r2SCAN run on HLi11N4 [P63mc] finished: bulk modulus = 60 GPa